Simulation summary

amorphous Si$_3$N$_4$ with 4.3 NH$_2$ and 4.3 NH per 100 Å² of surface, reaction N-H* + MoO2Cl2 → N-MoO2Cl* + HCl at a full inhibitor layer of HCOOH (bound by HCOOH + NH2* → CHO2* + NH3; 4.3 per nm²), less one molecule per cell,, 1.16 nm² cell; r2SCAN+rVV10 (remark: one patch of a glass that a learned potential made; the slab has a lower form); TS bond length of the reacting Mo–N pair 2.00 angstrom; TS bond length of the reacting N–H pair 1.32 angstrom; TS bond length of the reacting Mo–Cl pair 3.03 angstrom; TS bond length of the reacting H–Cl pair 1.55 angstrom
clean (110) surface of tungsten, reaction Mo(NtBu)2(NMe2)2 → Mo(NtBu)(NMe2)2* + NtBu* (Mo(NtBu)2(NMe2)2 = bis(tert-butylimido)bis(dimethylamido)molybdenum) at a full inhibitor layer of butanal (bound by butanal → C4H7O* + ½ H2; 4.0 per nm²), less one molecule per cell,, 1.48 nm² cell; r2SCAN+rVV10 (remark: an unconfirmed saddle; its electronic state is in doubt); TS bond length of the reacting Mo–N pair 2.80 angstrom; TS bond length of the reacting Mo–W pair 4.20 angstrom; TS bond length of the reacting N–W pair 1.88 angstrom
a-SiO$_2$ (4.1 OH/nm²), reaction [C6H4N3]* + MoO2Cl2 → Cl* + [C6H4N3]MoO2Cl at a full inhibitor layer of benzotriazole (bound by benzotriazole + OH* → C6H4N3* + H2O; 2.1 per nm²), less one molecule per cell,, 1.45 nm² cell; r2SCAN+rVV10 (remark: an unconfirmed saddle; one patch of a glass that a learned potential made; the reference layer relaxed to a lower form; the slab has a lower form); TS bond length of the reacting Mo–N pair 3.06 angstrom; TS bond length of the reacting Cl–Si pair 2.18 angstrom; TS bond length of the reacting Mo–Cl pair 2.72 angstrom; TS bond length of the reacting N–Si pair 2.52 angstrom